Al4SbAs3 [P-42m], neutral Al-on-As antisite (site 2 of 2), under +1.5% of biaxial strain in the (001) plane, 64-atom cell, from the pure elements by r2SCAN+D4 (remark: doubtful: it includes the strain energy of another functional's geometry) => formation energy 3.5 eV
ScAlN2 [Pmmn], (010) surface, 10.9 Å film by PET-OMat-S (machine-learned potential) => surface energy 1.0 J/m2
ferroelectric LiTaO3 [No. 161], Nb on the Ta site (Nb_{Ta}), 1 in 8 by DFT-PBEsol => substitution energy 0.6 eV
trigonal GeMg2Se3(11-20) surface [No. 164], 7.9 Å film by rev-vdW-DF2 => electron affinity 3.9 eV
hexagonal Nb3S4 [No. 176], neutral vacancy on the S sublattice (V_{S}) (6-fold site), 28-atom cell, S-rich by rev-vdW-DF2 (remark: doubtful: it includes the strain energy of another functional's geometry) => formation energy 3.7 eV
cubic TaW3 [No. 225] by EAM (force field) => volume 16 Å³/atom
Ga2SeS, atomically thin sheet by DFT (r2SCAN) (remark: doubtful) => ionization potential 6.3 eV
Sb4S3SeTe2, neutral vacancy on the Te sublattice (V_{Te}) (6-fold site) in a sheet, 20-atom cell, from the pure elements by PBEsol+D3 (remark: doubtful: it includes the strain energy of another functional's geometry) => formation energy 1.6 eV